According to r²SCAN, a dilute Sn solute in Al (Fm-3m) (remark: it replaces Al) has a heat of solution from its element of 1.14 eV, a heat of solution at saturation of 1.14 eV, a change of volume of 11.0 Å³ per solute atom and a strongest binding with a neighbouring vacancy of 0.31 eV.

According to r²SCAN, a dilute Sc solute in Ta2Ni21B6 (Fm-3m) (remark: it replaces Ta; with a chemical potential of -1.81 eV for the replaced atom) has a heat of solution from its element of -2.42 eV.

According to r²SCAN+rVV10, an isolated Mn solute atom in cubic ordered InSb0.125As0.875 (F-43m) (remark: it replaces In; with a chemical potential of -0.4 eV for the replaced atom) has a heat of solution from its element of 0.23 eV.

According to r²SCAN+rVV10, an isolated Sn solute atom in monoclinic Te4Ti3 (C2/m) (remark: it replaces Te; with a chemical potential of -1.14 eV for the replaced atom) has a heat of solution from its element of 0.53 eV.

According to r²SCAN, an isolated Ga solute atom in cubic TiW3 (Fm-3m) (remark: it replaces W; with a chemical potential of -0.11 eV for the replaced atom) has a heat of solution from its element of -0.39 eV.

According to r²SCAN, an isolated Cu solute atom in α-Sn (remark: it replaces Sn) has a heat of solution from its element of 1.26 eV, a heat of solution at saturation of 1.26 eV and a change of volume of -23.5 Å³ per solute atom.

At the r²SCAN level, a dilute Cr solute in orthorhombic PtSi (Pnma) (remark: it replaces Pt; with a chemical potential of -1.38 eV for the replaced atom) shows a heat of solution from its element of -0.56 eV.

According to r²SCAN, an isolated As solute atom in orthorhombic CGeV3 (Cmcm) (remark: it replaces Ge; with a chemical potential of -0.7 eV for the replaced atom) has a heat of solution from its element of -1.01 eV.

At the r²SCAN level, an isolated Zn solute atom in C54 Si2Ti (Fddd) (remark: it replaces Si; with a chemical potential of 0.0 eV for the replaced atom) shows a heat of solution from its element of 1.10 eV.

At the r²SCAN level, an isolated Cu solute atom in monoclinic MoN6Ti5 (C2/m) (remark: it replaces Ti; with a chemical potential of -2.8 eV for the replaced atom) shows a heat of solution from its element of 1.40 eV.

According to r²SCAN, a dilute W solute in Ti2Ag (I4/mmm) (remark: it replaces Ag; with a chemical potential of -0.13 eV for the replaced atom) has a heat of solution from its element of 0.87 eV.

According to r²SCAN+rVV10, a dilute Mg solute in HgTe (F-43m) (remark: it replaces Hg; with a chemical potential of -0.32 eV for the replaced atom) has a heat of solution from its element of -1.95 eV.

According to r²SCAN, an isolated Sn solute atom in AlCV2 MAX phase (P63/mmc) (remark: it replaces Al; with a chemical potential of -0.67 eV for the replaced atom) has a heat of solution from its element of 0.05 eV.

According to r²SCAN, an isolated Si solute atom in A15 SbTi3 (remark: it replaces Sb; with a chemical potential of -1.78 eV for the replaced atom) has a heat of solution from its element of -1.66 eV.

According to r²SCAN+rVV10, an isolated Sn solute atom in merenskyite (PdTe2) (remark: it replaces Te; with a chemical potential of -0.3 eV for the replaced atom) has a heat of solution from its element of -0.36 eV.

At the r²SCAN+rVV10 level, a dilute Al solute in rock-salt SnTe (Fm-3m) (remark: it replaces Sn; with a chemical potential of -0.49 eV for the replaced atom) shows a heat of solution from its element of 0.01 eV.